Computed values

Ru8Ni (I4/mmm) / PET-OMat-S (machine-learned potential) / single-crystal elastic constant C44 216.3 GPa / Voigt-Reuss-Hill Poisson ratio ν<sub>VRH</sub> 0.256 / longitudinal acoustic velocity (polycrystalline average) 6.444 km s⁻¹ / v<sub>t</sub> (polycrystal) 3.689 km s⁻¹ / Debye temperature from elastic constants 512.2 K